Simulation summary

W2Mo2SeS3Te4, sheet | Stillinger-Weber (force field) | mixing enthalpy ΔH_mix with respect to WMoS2Te2 and WMoSe2Te2 in the same 2D structure 0.900 meV atom⁻¹